Computed values

DFT-PBEsol predicts that rutile TiO2 with 2 Al for Ti and 1 O vacancy in 16 formula units (lowest arrangement found, (110) film clamped to the lattice of SnO2, space group P1, the ideal rutile cell's axes a ≤ b, single domain at 0 K and fixed strain) (remark: the same calculation in r2SCAN+rVV10 missed its lab check; the rutile cell can't hold a distortion that may lower it; for one orientation of the dopants; the cell is polar, so this may be a frozen ferroelectric's response; undoped rutile TiO2 comes out much too soft) has an out-of-plane dielectric constant between fields of ±1 MV/cm of 37.4, an electric-field-induced polarisation at 1 MV/cm along the stiffer of the two film-normal directions of 3.19 μC cm⁻² and an energy-storage density W at 1 MV/cm normal to the film in the stiffer sense of 1.59 J/cm³.
DFT-r2SCAN predicts that the Σ29 (423)[11-2] symmetric tilt grain boundary in diamond-cubic Si (remark: not checked against measurements) has a grain-boundary energy, γGB of 0.788 J/m^2 and a boundary excess volume Vxs per unit area of 0.16 Å.